Computed values

Crystal & Space group & Method & Average volume per atom [Å3/atom] \\
\hline
GaAl4P2As3 & I-4m2 & DFT-r2SCAN & 22 \\
MgZn3Bi2Sb2N8 & P1 & DFT-PBEsol & 15 \\
Na3AsS4 & Pmn21 & DFT-r2SCAN & 27 \\
MoSeTe & P6$_3$mc & rev-vdW-DF2 & 23 \\